{"formula": "a-InGaZnO4 (low density, 4.75 g/cc)", "case": "Ga atom (bonded to 4 O; to 5 O without the defect; 3.73 Å from the defect) at interstitial H (charge +1; as a hydroxyl; nearest metals Ga at 2.5 Å, In at 2.8 Å, In at 2.9 Å, In at 3.0 Å and In at 3.0 Å)", "xc": "r2SCAN", "remark": "not checked against measurements; a learned potential made the glass; includes a lasting rearrangement of the glass; without the cell's charged background, about 0.2 eV higher per unit of positive charge; with the core hole its sign may differ", "ΔEB(Ga 1s, initial state) with respect to the pristine-film Ga average [eV]": 0.47, "initial-state Ga 1s core-level binding energy shift relative to the same atom in the defect-free structure [eV]": 0.54}
{"formula": "Ga2O3 (amorphous)", "case": "Ga atom (bonded to 5 O; 3.69 Å from the defect) at an O vacancy (charge +2; the missing O was bonded to 3 Ga; nearest metals Ga at 2.0 Å, Ga at 2.1 Å, Ga at 2.7 Å, Ga at 3.0 Å and Ga at 3.0 Å)", "xc": "r2SCAN", "remark": "not checked against measurements; a learned potential made the glass; without the cell's charged background, about 0.2 eV higher per unit of positive charge; with the core hole its sign may differ", "ΔEB(Ga 1s, initial state) with respect to the pristine-film Ga average [eV]": -0.06, "initial-state Ga 1s core-level binding energy shift relative to the same atom in the defect-free structure [eV]": 0.13}